Computed values

Formula & Space group & Theory & Electrical resistivity due to phonon scattering at 300 K in the direction of highest conductivity, calculated with r²SCAN [μΩ-cm] \\
\hline
tetragonal Ba1 Ru2 Sb2 & I4/mmm & r2SCAN meta-GGA & 23.75 \\